Q: What does DFT-r2SCAN give for Bi5Sb3 (R3m) (-0.8% uniaxial strain along [11-20])?
A: The lattice constant a is 8.941 Å, the cell length c is 12.16 Å, the theoretical density is 8.385 g/cm³, the average distance from each atom to its closest neighbor is 3.001 Å, the shortest Sb nearest-neighbour distance is 2.991 Å and the maximum first-shell bond length around antimony is 3.004 Å.

Q: What does DFT-PBEsol give for CdZnTe2 (P3m1) (at 6 GPa)?
A: The lattice constant a is 4.254 Å, the cell length c is 7.122 Å, the theoretical density is 6.443 g/cm³, the average distance from each atom to its closest neighbor is 2.591 Å, the shortest Cd nearest-neighbour distance is 2.694 Å and the maximum first-shell bond length around cadmium is 2.698 Å.

Q: What does DFT-PBEsol give for NiAuSn6Bi2 (C2) (-1.5% biaxial strain in the (010) plane)?
A: The lattice constant a is 6.388 Å, the b is 11.92 Å, the cell length c is 6.369 Å, the theoretical density is 9.493 g/cm³, the average distance from each atom to its closest neighbor is 2.726 Å and the shortest Ni nearest-neighbour distance is 2.650 Å.

Task: estimate the DFT-PBEsol result for CoNi3O4 (P2/m) (+1.5% uniaxial strain along [100]).
Answer: lattice constant a 5.156 Å, b 2.864 Å, cell length c 5.067 Å, theoretical density 7.028 g/cm³, average distance from each atom to its closest neighbor 2.059 Å and shortest O nearest-neighbour distance 2.057 Å